- InGaZnO4 in a low-density amorphous state at 5.53 g/cm³, Zn atom (bonded to 4 O; 3.48 Å from the defect) at an O vacancy (charge +2; the missing O was bonded to 1 In, 2 Ga and 1 Zn; nearest metals In at 2.4 Å, Ga at 2.5 Å, Zn at 2.5 Å, Ga at 2.7 Å and Ga at 3.3 Å): LAK on r2SCAN geometries (remark: such values missed their lab check; a learned potential made the glass) quadrupole coupling C_Q of ⁶⁷Zn 30.6 MHz
- amorphous In-Zn oxide (In:Zn = 1:1), Zn atom (bonded to 4 O; 2.74 Å from the defect) at interstitial H (charge -1; as a hydroxyl; nearest metals In at 2.6 Å, In at 2.6 Å, Zn at 2.7 Å, In at 2.7 Å and Zn at 2.7 Å): LAK on r2SCAN geometries (remark: such values missed their lab check; a learned potential made the glass; the structure isn't a minimum in HSE06; it may ionize in a larger cell; metals trap two of the electrons, and in HSE06 such forms are almost never as stable as charge +1; includes a lasting rearrangement of the glass) quadrupole coupling C_Q of ⁶⁷Zn 19.4 MHz
- amorphous In-Zn oxide (In:Zn = 1:3), Zn atom (bonded to 4 O at 1.96 to 2.02 Å), defect-free, quenched sample 4: r²SCAN (remark: such values missed their lab check; a learned potential made the glass) quadrupole coupling C_Q of ⁶⁷Zn 11.7 MHz, field-gradient asymmetry η 0.63
- amorphous In-Ga-Zn oxide (In:Ga:Zn = 3:1:1), Zn atom (bonded to 4 O; 3.62 Å from the defect) at an O vacancy (charge +2; the missing O was bonded to 3 In and 1 Ga; nearest metals Ga at 2.1 Å, In at 2.5 Å, In at 2.5 Å, In at 2.7 Å and In at 3.3 Å): r²SCAN (remark: such values missed their lab check; a learned potential made the glass) quadrupole coupling C_Q of ⁶⁷Zn 31.7 MHz, field-gradient asymmetry η 0.32
- amorphous InGaZnO_x (In/Ga/Zn molar ratio 1/1/4), Zn atom (bonded to 4 O; 3.70 Å from the defect) at an O vacancy (charge 0; the missing O was bonded to 4 Zn; nearest metals Zn at 1.5 Å, Zn at 1.8 Å, Zn at 1.9 Å, Zn at 3.2 Å and Zn at 3.3 Å): r²SCAN (remark: such values missed their lab check; a learned potential made the glass; the sign means little, as η is near 1) quadrupole coupling C_Q of ⁶⁷Zn -13.8 MHz, field-gradient asymmetry η 0.91
- amorphous In-Ga-Zn oxide (In:Ga:Zn = 2:1:3), Zn atom (bonded to 5 O; to 4 O without the defect; 2.99 Å from the defect) at an O vacancy holding one H (charge -1; as H on metal; the missing O was bonded to 2 In, 1 Ga and 1 Zn; nearest metals In at 2.1 Å, Zn at 2.1 Å, Ga at 2.1 Å, In at 2.2 Å and Zn at 3.3 Å): HSE06 on r2SCAN geometries (remark: such values missed their lab check; a learned potential made the glass; metals trap two of the electrons, and in HSE06 such forms are almost never as stable as charge +1; includes a lasting rearrangement of the glass) quadrupole coupling C_Q of ⁶⁷Zn -23.5 MHz
- amorphous InGaZnO_x (In/Ga/Zn molar ratio 1/1/2), Zn atom (bonded to 4 O at 1.96 to 2.03 Å), quenched structure 5, no defects: LAK on r2SCAN geometries (remark: such values missed their lab check; a learned potential made the glass) quadrupole coupling C_Q of ⁶⁷Zn 18.6 MHz
- In-Zn-O in the amorphous phase (In:Zn at. ratio 1:2), Zn atom (bonded to 4 O; 3.16 Å from the defect) at interstitial H (charge +1; as a hydroxyl; nearest metals Zn at 2.3 Å, In at 2.6 Å, In at 2.8 Å, In at 2.9 Å and Zn at 3.2 Å): r²SCAN (remark: such values missed their lab check; a learned potential made the glass) quadrupole coupling C_Q of ⁶⁷Zn 20.7 MHz, field-gradient asymmetry η 0.82
- amorphous In-Ga-Zn oxide (In:Ga:Zn = 5:1:3), Zn atom (bonded to 4 O; 3.13 Å from the defect) at interstitial H (charge +1; as a hydroxyl; nearest metals Ga at 2.4 Å, Zn at 2.5 Å, Zn at 2.6 Å, Zn at 3.1 Å and Ga at 3.2 Å): r²SCAN (remark: such values missed their lab check; a learned potential made the glass; includes a lasting rearrangement of the glass) quadrupole coupling C_Q of ⁶⁷Zn 13.2 MHz, field-gradient asymmetry η 0.73
- Ga-Zn-O in the amorphous phase (Ga:Zn at. ratio 1:5), Zn atom (bonded to 4 O; 3.89 Å from the defect) at an O vacancy holding two H (charge 0; as two H on metals; the missing O was bonded to 2 Ga and 1 Zn; nearest metals Ga at 1.7 Å, Zn at 1.9 Å, Ga at 2.9 Å, Zn at 3.4 Å and Zn at 3.6 Å): r²SCAN (remark: such values missed their lab check; a learned potential made the glass; includes a lasting rearrangement of the glass) quadrupole coupling C_Q of ⁶⁷Zn -21.8 MHz, field-gradient asymmetry η 0.55
- amorphous InGaZnO_x (In/Ga/Zn molar ratio 1/3/6), Zn atom (with a share of the trapped electrons; neighbours O at 1.97, 2.04 and 2.07 Å; nearest metal Zn at 2.50 Å; 3.55 Å from the defect) at interstitial H (charge -1; as a hydroxyl; nearest metals Ga at 2.3 Å, Zn at 2.4 Å, Zn at 2.5 Å, Zn at 2.6 Å and Zn at 2.6 Å): HSE06 on r2SCAN geometries (remark: such values missed their lab check; a learned potential made the glass; metals trap two of the electrons, and in HSE06 such forms are almost never as stable as charge +1; includes a lasting rearrangement of the glass) quadrupole coupling C_Q of ⁶⁷Zn 14.7 MHz, field-gradient asymmetry η 0.87
- amorphous InGaZnO_x (In/Ga/Zn molar ratio 2/3/1), Zn atom (bonded to 3 O and 1 H; to 4 O without the defect; 1.70 Å from the defect) at an O vacancy holding two H (charge 0; as two H on metals; the missing O was bonded to 1 In and 2 Ga; nearest metals Ga at 1.8 Å, In at 2.1 Å, Ga at 2.5 Å, Zn at 3.3 Å and Ga at 3.4 Å): r²SCAN (remark: such values missed their lab check; a learned potential made the glass) quadrupole coupling C_Q of ⁶⁷Zn 19.4 MHz, field-gradient asymmetry η 0.65
- amorphous In-Zn oxide (In:Zn = 1:5), Zn atom (bonded to 4 O; 3.83 Å from the defect) at an O vacancy (charge +2; the missing O was bonded to 4 Zn; nearest metals Zn at 2.1 Å, Zn at 2.5 Å, Zn at 2.6 Å, Zn at 2.7 Å and Zn at 3.7 Å): r²SCAN (remark: such values missed their lab check; a learned potential made the glass; includes a lasting rearrangement of the glass) quadrupole coupling C_Q of ⁶⁷Zn -17.9 MHz, field-gradient asymmetry η 0.79
- amorphous InGaZnO_x (In/Ga/Zn molar ratio 2/1/2), Zn atom (bonded to 4 O; 2.90 Å from the defect) at interstitial H (charge -1; as a hydroxyl; nearest metals Zn at 2.4 Å, In at 2.5 Å, Zn at 2.7 Å, Zn at 2.7 Å and In at 2.9 Å): r²SCAN (remark: such values missed their lab check; a learned potential made the glass; metals trap two of the electrons, and in HSE06 such forms are almost never as stable as charge +1; includes a lasting rearrangement of the glass) quadrupole coupling C_Q of ⁶⁷Zn -9.6 MHz, field-gradient asymmetry η 0.12
- amorphous InGaZnO_x (In/Ga/Zn molar ratio 3/1/2), Zn atom (bonded to 4 O; 3.63 Å from the defect) at interstitial H (charge +1; as a hydroxyl; nearest metals Zn at 2.4 Å, In at 2.5 Å, Ga at 2.6 Å, Ga at 2.9 Å and In at 2.9 Å): HSE06 on r2SCAN geometries (remark: such values missed their lab check; a learned potential made the glass; includes a lasting rearrangement of the glass) quadrupole coupling C_Q of ⁶⁷Zn 17.8 MHz
- amorphous InGaZnO_x (In/Ga/Zn molar ratio 1/3/2), Zn atom (bonded to 3 O; 3.74 Å from the defect) at interstitial H (charge +1; as a hydroxyl; nearest metals Ga at 2.4 Å, Zn at 2.6 Å, In at 2.6 Å, Ga at 2.7 Å and Zn at 2.9 Å): HSE06 on r2SCAN geometries (remark: such values missed their lab check; a learned potential made the glass) quadrupole coupling C_Q of ⁶⁷Zn 52.4 MHz
- amorphous InGaZnO_x (In/Ga/Zn molar ratio 4/1/1), Zn atom (bonded to 4 O; 3.73 Å from the defect) at an O vacancy (charge 0; the missing O was bonded to 1 In, 1 Ga and 2 Zn; nearest metals Ga at 1.6 Å, In at 1.7 Å, Zn at 2.4 Å, Zn at 2.5 Å and Zn at 3.5 Å): LAK on r2SCAN geometries (remark: such values missed their lab check; a learned potential made the glass; the sign means little, as η is near 1) quadrupole coupling C_Q of ⁶⁷Zn 21.7 MHz
- amorphous InGaZnO_x (In/Ga/Zn molar ratio 2/1/1), Zn atom (bonded to 4 O at 1.92 to 2.04 Å), quenched structure 4, no defects: LAK on r2SCAN geometries (remark: such values missed their lab check; a learned potential made the glass) quadrupole coupling C_Q of ⁶⁷Zn -19.5 MHz
- amorphous Ga-Zn oxide (Ga:Zn = 1:1), Zn atom (bonded to 4 O; 3.47 Å from the defect) at an O vacancy holding one H (charge -1; as H on metal; the missing O was bonded to 2 Ga and 2 Zn; nearest metals Zn at 1.9 Å, Ga at 2.1 Å, Ga at 2.1 Å, Zn at 2.2 Å and Zn at 3.2 Å): LAK on r2SCAN geometries (remark: such values missed their lab check; a learned potential made the glass; metals trap two of the electrons, and in HSE06 such forms are almost never as stable as charge +1) quadrupole coupling C_Q of ⁶⁷Zn -12.4 MHz
- Ga-Zn-O in the amorphous phase (Ga:Zn at. ratio 1:2), Zn atom (bonded to 4 O; 3.37 Å from the defect) at interstitial H (charge -1; as H on metal; nearest metals Zn at 1.7 Å, Zn at 1.7 Å, Zn at 2.6 Å, Ga at 2.6 Å and Zn at 3.4 Å): r²SCAN (remark: such values missed their lab check; a learned potential made the glass; usually not the lowest form at this charge) quadrupole coupling C_Q of ⁶⁷Zn 26.5 MHz, field-gradient asymmetry η 0.69
- amorphous InGaZnO_x (In/Ga/Zn molar ratio 4/2/3), Zn atom (bonded to 4 O; 2.54 Å from the defect) at interstitial H (charge -1; as a hydroxyl; nearest metals Zn at 2.3 Å, Zn at 2.3 Å, Zn at 2.5 Å, In at 2.7 Å and In at 3.1 Å): LAK on r2SCAN geometries (remark: such values missed their lab check; a learned potential made the glass; it may ionize in a larger cell; metals trap two of the electrons, and in HSE06 such forms are almost never as stable as charge +1; the sign means little, as η is near 1) quadrupole coupling C_Q of ⁶⁷Zn -26.0 MHz
- Ga-Zn-O in the amorphous phase (Ga:Zn at. ratio 2:1), Zn atom (bonded to 4 O at 1.91 to 2.03 Å), quenched structure 1, no defects: LAK on r2SCAN geometries (remark: such values missed their lab check; a learned potential made the glass) quadrupole coupling C_Q of ⁶⁷Zn -19.8 MHz